{"formula": "TiZrPb2O6", "sg": "R3m", "case": "zirconium-site ruthenium", "xc": "r²SCAN with HSE06 band edges", "remark": "less sure for a partly filled d or f shell; a charge may not be stable; the carriers may be the host's own; the host's gap is unsure", "(2−/4−) level relative to the valence band maximum [eV]": 3.86, "(2−/4−) level's depth below the conduction band minimum [eV]": 0.02}
{"formula": "an O vacancy near the interface of HfO2 on GaN(0001)", "case": "1.5 Å into the amorphous HfO2 from interface 2, the N face, (000-1), of GaN against HfO2, at a site bonded to 3 Hf", "xc": "HISS", "remark": "one site in one model; a nearby site is lower; a lower state of another sort isn't counted; the defect moves or rebonds away from this site; a lower structure may be missing; the same calculation in HSE06 missed its lab check", "U_eff (q = +1) [eV]": 2.15}
{"formula": "one B atom on free-standing monolayer h-BN, six-atom hole of one ring", "case": "landing-site geometry", "xc": "rev-vdW-DF2 on r²SCAN+rVV10 geometries", "net spin magnetic moment μs [μ_B]": 1}
{"formula": "association complex formed by WH3(O)Cl and AlH3 in the gas phase before they exchange ligands to yield WH4(O) and AlH2Cl", "case": "2S+1 = 1", "xc": "r²SCAN-D4//ωB97X-D3(BJ) (ωB97X-V for some structures)", "remark": "not checked against measurements", "H − H(separated reactants) at 298 K [kJ mol⁻¹]": -127.8}
{"formula": "reaction Si(OH)3-OGa(OH)2(H2O) + HF2⁻ (aqueous Si–O cleavage, Ga silicate cluster model)", "case": "with 3 extra explicit water molecules and 1 M etchant, via an associative route other than the lowest route identified", "xc": "r²SCAN-D4/SMD//B3LYP-D4", "remark": "this method missed its lab check; the metal has fewer neighbors than in many solids, so may react far more easily than its film; the metal may hold too few waters; forms with a further bridge, which can be much lower, were left out", "ΔG‡(25 °C, largest rise from reactants or any earlier minimum) [kJ mol⁻¹]": 54.6}
{"formula": "gas-phase dissociation RuH(iPr-amd)(CO)2 → RuH(CO)2 + iPr-amd", "case": "iPr-amd: N,N'-diisopropylacetamidinato", "xc": "ωB97M-V//ωB97X-D3(BJ)", "remark": "not checked against measurements", "BDE at 0 K [eV]": 4.14}
{"formula": "reaction Al(hfac)Cl* → AlCl* + hfac* on Al/Cu-terminated θ-CuAl2(101)", "case": "hfac: hexafluoroacetylacetonate", "xc": "RPBE//rev-vdW-DF2", "remark": "the saddle has no imaginary mode on a rigid slab", "activation energy from the adsorbed reactant [eV]": 1.39}
{"formula": "H-passivated Ge(001)-(2×1)", "case": "reaction SnCl2(g) + H* → SnHCl2* (insertion in a surface bond) at a surface Ge atom, 2.56 nm² surface cell", "xc": "HSE06-D3(BJ)//r²SCAN+rVV10 with a CCSD(T) cluster correction", "remark": "not checked against measurements; a lower path may exist", "barrier height referenced to the adsorbed state [eV]": 1.58, "ETS relative to separated reactants [eV]": 0.78, "reverse barrier [eV]": 1.49, "overall barrier height, largest energy difference between any state and a later, higher one [eV]": 1.58}
{"formula": "aqueous conversion of [Ga(C8H4O4)(H2O)4]⁺ (octahedral, singlet, ligand bound by 2 carboxyl O) to [Ga(C8H5O4)(OH)(H2O)3]⁺ (trigonal bipyramidal, singlet, ligand bound by 1 carboxyl O, protonated at carboxyl O)", "case": "balanced by liquid water; ligand, in any protonation state: phthalate", "xc": "r²SCAN-D4/SMD//B3LYP-D4 with no outer waters", "remark": "not checked against measurements", "standard-state Gibbs free energy change (25 °C) [kJ mol⁻¹]": 8.8}
{"formula": "ferroelectric orthorhombic ZrO2 (space group Pca21) with 3.12% of the anion sites occupied by Se", "case": "fully relaxed Zr32O62Se2 supercell", "xc": "r²SCAN+rVV10", "mean strain-clamped static permittivity, electronic plus ionic": 27.9, "clamped static relative permittivity along a (long axis)": 23.5, "clamped static relative permittivity along b": 27.8, "εcc(0) at fixed strain, c being the polar axis": 32.5}
{"formula": "perovskite (SrZrO3)_8 cell with 1 O missing and Ca occupying 1 of the Zr positions", "case": "lowest-energy config. found, stress = 0, SG P1, pseudocubic a ≤ b ≤ c", "xc": "DFT (PBEsol)", "remark": "not checked against measurements; includes local shifts around the defects", "polar displacement parallel to a averaged over zirconium sites [Å]": 0.034, "average b-axis polar displacement of zirconium atoms [Å]": 0.007, "mean polar off-centring of zirconium along the c axis [Å]": 0.007}
{"formula": "gaseous In(NEtMe)3", "case": "name: tris(ethylmethylamido)indium", "xc": "binary-encounter-Bethe (BEB) theory on G0W0 levels//ωB97X-D3(BJ)", "remark": "not checked against measurements", "total EI cross section (8 eV) [Å²]": 0.129, "total EI cross section (10 eV) [Å²]": 1.29, "total EI cross section (12 eV) [Å²]": 2.70, "total EI cross section (15 eV) [Å²]": 6.57, "total EI cross section (20 eV) [Å²]": 15.2, "total EI cross section (30 eV) [Å²]": 27.6}
{"formula": "buckled-dimer Si0.5Ge0.5(100)p(2×2) surface without adsorbates", "case": "O atom (bonded to C) of intact adsorbed CO2, adsorbate coverage of 0.82 per nm²", "xc": "PBEsol ΔSCF on r²SCAN+rVV10 geometries", "remark": "one random arrangement of the alloy; less sure, as electrons probably drifted into a level that the hole pulls down", "O 1s BE (vs. E_vac of the adsorbate-free surface, one-point calibration to experiment) [eV]": 536.13}
{"formula": "hydroxyl-covered wurtzite-type ZnO(0001) bearing 5.6 bridge-bonded OH groups per square nanometer", "case": "surface O atom (bonded to H and Zn, and to Al of the adsorbate; donating an H bond to O; 0.5 Å above the adsorbate-free surface's top heavy atom) beside the adsorbed product of the step O-H* + AlMe2(OiPr) → O-AlMe(OiPr)* + CH4, adsorbate coverage of 0.92 per nm²", "xc": "r²SCAN ΔSCF on r²SCAN+rVV10 geometries", "remark": "its lab check passed, but had no case like this; the slab has an unscreened polarization field; the slab's own field lowers the top's lines by roughly 0.2 eV against the substrate's; the product may have lower forms", "O 1s BE (vs. E_vac of the adsorbate-free surface, one-point calibration to experiment) [eV]": 534.43, "XPS chemical shift of O 1s from the substrate component [eV]": 1.15, "O 1s initial-state shift vs. the substrate line [eV]": -0.20}
{"formula": "HfB2", "sg": "P6/mmm", "case": "diffusion of interstitial fluorine, direction of minimum diffusion coefficient: [001]", "xc": "PBEsol + harmonic transition-state theory on rescaled r²SCAN geometries and vibrations", "remark": "not checked against measurements; most of the impurity would be trapped at vacancies, so a measured diffusivity would be lower", "log10 of the diffusion coefficient in m²/s at 100 °C": -31.7, "log10 of the diffusion coefficient in m²/s at 400 °C": -19.9, "log10 of the diffusion coefficient in m²/s at 800 °C": -14.5, "activation energy for diffusion from the Arrhenius slope at 400 °C [eV]": 1.95, "log10 of the diffusion pre-exponential factor D0 (m²/s) at 400 °C": -5.3}
{"formula": "fluorinated m-HfO2(-111), F areal density 18.3 × 10¹⁴ cm⁻²", "case": "reaction Hf(PMe3)* + 4 F* → Hf vacancy + HfF4(PMe3)(g) at a top Hf atom (originally bonded to 6 F; already out on the surface, 6.3 Å from its lattice site), rebuilt surface structure, A_cell = 1.31 nm²", "xc": "ωB97M-V//r²SCAN+rVV10", "remark": "not checked against measurements; a state may be metastable; the surface has many rebuilt forms, and lower ones may exist; the surface is metastable, as it has a lower form", "desorption energy of the volatile etch product [eV]": 3.38}
{"formula": "amorphous oxide of Ga and Zn in the atomic ratio 1:5", "case": "Zn atom (with a share of the trapped electrons; neighbours O at 2.00, 2.05 and 2.12 Å; nearest metal Zn at 2.61 Å; 1.41 Å from the defect) at an O vacancy (charge 0; the missing O was bonded to 1 Ga and 3 Zn; nearest metals Zn at 1.4 Å, Zn at 1.8 Å, Zn at 1.9 Å, Ga at 3.0 Å and Zn at 3.4 Å)", "xc": "HSE06 on r²SCAN geometries", "remark": "such values missed their lab check; a learned potential made the glass; includes a lasting rearrangement of the glass", "⁶⁷Zn quadrupolar coupling constant C_Q [MHz]": -14.8, "η (EFG)": 0.38}
{"formula": "amorphous oxide of In and Zn in the atomic ratio 1:1", "case": "Zn atom (neighbours O at 1.95, 1.95 and 2.08 Å; H at 1.61 Å; nearest metal Zn at 2.72 Å; 1.61 Å from the defect) at interstitial H (charge -1; as H on metal; nearest metals Zn at 1.6 Å, Zn at 1.6 Å, In at 2.9 Å, In at 2.9 Å and In at 3.2 Å)", "xc": "HSE06 ΔSCF on r²SCAN geometries", "remark": "not checked against measurements; a learned potential made the glass; usually not the lowest form at this charge; includes a lasting rearrangement of the glass; without the cell's charged background, about 0.2 eV higher per unit of positive charge", "Zn 2p core-level binding energy shift relative to the Zn average in the defect-free film [eV]": 0.11}
{"formula": "adsorbed CH3O on Ru(0001) bearing 1.3 preadsorbed 1,1,1,5,5,5-hexafluoroacetylacetonate (hfac) groups per nm²", "case": "1.59 nm² cell, hfac: hexafluoroacetylacetonate", "xc": "rev-vdW-DF2", "minimum adsorbate–surface O–Ru distance [Å]": 2.15, "carbon–hydrogen bond length in the adsorbate [Å]": 1.10, "carbon–oxygen bond length in the adsorbate [Å]": 1.44}
{"formula": "Co(EtCp)2 adsorbed on Co/Si-terminated CoSi2(110)", "xc": "RPBE//rev-vdW-DF2", "remark": "the same calculation in rev-vdW-DF2 missed its lab check", "adsorption energy E_ads (negative = bound) [eV]": -0.47, "ΔEf (vs. Co(s), CH4(g), H2(g)) [eV]": 16.10}
{"formula": "gas-phase reaction Mn(OAc)2 → Mn(OAc) + OAc", "xc": "CCSD(T)//PBE0-D3(BJ)", "remark": "not checked against measurements; the program warned about an electronic state", "bond dissociation energy at 298 K (as an enthalpy) [kJ mol⁻¹]": 479.8}
{"formula": "pristine iridium (111) substrate", "case": "O atom (in O3Ru; bonded to Ru, and to Ir of the surface; one of 2 alike) of the adsorbed product of the step RuO4 → RuO3* + O*, adsorbate coverage of 0.98 per nm²", "xc": "PBEsol ΔSCF on r²SCAN+rVV10 geometries", "remark": "not checked against measurements; the product may have lower forms", "O 1s BE shift (after adding the work function of the surface without adsorbates, reference: O attached to Ru in RuO4 vapor) [eV]": -3.77}
{"formula": "amorphous In-Ga oxide (In:Ga = 1:1)", "case": "In atom (bonded to 5 O; to 6 O without the defect; 2.25 Å from the defect) at an O vacancy (charge 0; the missing O was bonded to 3 In and 1 Ga; nearest metals In at 1.7 Å, Ga at 1.8 Å, In at 2.2 Å, In at 2.6 Å and Ga at 3.0 Å)", "xc": "LAK on r²SCAN geometries", "remark": "such values missed their lab check, which had only other elements; a learned potential made the glass; the sign means little, as η is near 1", "C_Q(¹¹⁵In) [MHz]": -226}
{"formula": "oxygen vacancy in 1:1:1 amorphous In-Ga-Sn oxide (In:Ga:Sn cation ratio)", "case": "EF = E_CBM, μ = ½E(O2)", "xc": "DD-PBE0", "remark": "a learned potential made the glass; not checked against measurements; some of its traps are shallow in r2SCAN, and may ionise in a larger cell", "std. dev. of formation energy over sites, q = 0 [eV]": 0.60}
{"formula": "aqueous-phase Si–C scission by F⁻ in the SiF3-C(SiH3)3 cluster model of SiC or SiCO", "case": "3 additional explicit water molecules, 1 M etchant, associative mechanism", "xc": "ωB97M-V/C-PCM//B3LYP-D4", "remark": "this method missed its lab check", "Gibbs energy ΔG of the post-reactive complex relative to the reactants at infinite separation (25 °C) [kJ mol⁻¹]": -104.4}
{"formula": "Si", "case": "pair made of substitutional gold and an iron interstitial, charge 0, spin 3/2, about Cs symmetry, nucleus: Si with 4 Si at 2.34 to 2.35 Å, 4.74 Å from the atom with the most spin, mean of 2 alike", "xc": "DD-PBE0 on HSE06 geometries", "spin density integrated over the atom's Voronoi cell [electrons]": 0.025}
{"formula": "A-La2O3", "case": "lanthanum-site zinc, charge +1, spin 1, about Cs symmetry, nucleus: Zn with 4 O at 2.00 to 2.09 Å, part of the defect, 3.34 Å from the atom with the most spin", "xc": "HSE06 hybrid DFT", "remark": "a lower, rearranged state exists; the isotropic part lacks core polarization", "isotropic hyperfine coupling constant of ⁶⁷Zn [MHz]": -2.23, "axial hyperfine parameter b(⁶⁷Zn) (where A∥ = a + 2b) [MHz]": 0.04}
{"formula": "the reaction C2H6* → 2 CH3* on Mo/Si-terminated tetragonal MoSi2(110)", "xc": "RPBE//rev-vdW-DF2", "remark": "not checked against measurements", "reaction energy relative to isolated adsorbed species, without coadsorbate interactions [eV]": 0.82}
{"formula": "α-quartz SiO2(10-10) with 7.6 vicinal silanols per nm²", "case": "reaction O-H* + Si2Cl6 → O-Si(SiCl3)Cl2* + HCl (first ligand exchange; SiCl3 = trichlorosilyl), 1.31 nm² supercell", "xc": "RPBE//r²SCAN+rVV10", "remark": "r2SCAN+rVV10 missed its lab check on barriers", "E_act (adsorbed reactants → TS) [eV]": 1.34, "TS energy relative to isolated reactants [eV]": 1.87, "E(TS) − E(adsorbed products) [eV]": 0.61, "effective barrier with desorption included (largest climb from any state to a later one along the reaction path) [eV]": 1.87}
{"formula": "Sn4AuNi2", "sg": "R-3m", "case": "monocrystalline with (11-20) top facet, current flow along [1-100], zero surface specularity", "xc": "r²SCAN + a Boltzmann size-effect model", "remark": "not checked against measurements; its bulk resistivity comes from a calculation that missed its lab check", "film resistivity ρ at t = 5 nm, T = 295 K [uOhm cm]": 15.9, "film resistivity ρ at t = 10 nm, T = 295 K [uOhm cm]": 12.4, "film resistivity ρ at t = 20 nm, T = 295 K [uOhm cm]": 10.3}
{"formula": "amorphous In-Ga oxide (In:Ga = 1:2)", "case": "O atom (bonded to 1 In and 2 Ga at 1.82 to 2.10 Å), defect-free, quenched sample 7", "xc": "HSE06 on r²SCAN geometries", "remark": "such values missed their lab check; a learned potential made the glass", "¹⁷O QCC (C_Q) [MHz]": 7.23}
{"formula": "an O vacancy near the interface of amorphous HfO2 on monolayer WS2", "case": "6.1 Å into the amorphous HfO2 from interface 1, total charge 0, reaction: the O vacancy + H2 → 2 H on its cations", "xc": "HSE06+D3(BJ)", "remark": "one path at one site in one model; the H2 is bound to the site; not checked against measurements", "ΔE‡ (forward) [eV]": 0.12, "reverse barrier [eV]": 1.67, "reaction energy (negative = exothermic) [eV]": -1.56}